First-principles data

Ga<sub>i</sub> in ilmenite-type zinc metagermanate (No. 148) was studied in r2SCAN, against HSE06's band edges, where its defect's deepest level, from the nearer band edge equals 0.42 eV.
Within r2SCAN, against HSE06's band edges, interstitial Ga in Sn3GeO8 (Immm) is found to have a defect's deepest level, from the nearer band edge of 0.34 eV.
Within r2SCAN, against HSE06's band edges, interstitial Ni in Bi2Mg4O9 (P-3c1) is found to have a defect's deepest level, from the nearer band edge of 0.96 eV.
K on Ra's site in Ra3Sn2S7 (P21/c) was studied in r2SCAN+rVV10, against HSE06's band edges, where its defect's deepest level, from the nearer band edge equals 0.76 eV, its defect's donor level, below the conduction-band bottom equals 2.43 eV and its defect's acceptor level, above the valence-band top equals 0.76 eV.